With PBE+D3(BJ), we obtain for a freestanding sheet of hexagonal MoSSe (space group P63mc) (4 layers) a cleavage energy of 0.7 J/m2.
With PET-OMAD-S+D3(BJ) (machine-learned potential), we obtain for a freestanding sheet of rhombohedral WSSe (space group R3m) (2 layers) a cleavage energy of 1.0 J/m2.